DFT results

WHf2SSe5 (space group Cm) by r²SCAN+D3(BJ) -> D_calc 7.852 g/cm3, avg. NN distance rNN 2.560 Å, cell parameter a 13.81 Å, lattice parameter b 3.572 Å, lattice parameter c 8.730 Å, cell angle beta (conventional cell) 108.1 degrees
Rh3PO7 (space group R3m) by PBEsol -> cell volume per atom 12.3 Å³ per atom
AuPd3 (space group Cmmm), at 4.5 GPa by HSE06 -> calculated energy gap 0.00 eV
W4Cr3ReSn4 (space group Amm2) by r²SCAN+rVV10 -> ΔEf 0.16 eV/atom
Ni6AlSe2 (space group I4mm) by MS1 (remark: doubtful: the average over energy may be far from the value at the Fermi level itself, and can even change the other way) -> N(E) within ~0.2 eV of EF 0.586 states/eV per atom
AgAlPbTe4 (space group I-4) by BEEF-vdW -> ΔEf -0.20 eV/atom
pyrite-type GeN2 (space group Pa-3), biaxially strained by -0.5% in the (001) plane by HSE06 -> calculated smallest direct gap 4.490 eV
LaCuF6 (space group R-3m) by PBEsol+DMFT -> largest paramagnetic-state d-shell local moment at long times 1.787 Bohr magnetons, largest unscreened (instantaneous) d-shell local moment 1.836 Bohr magnetons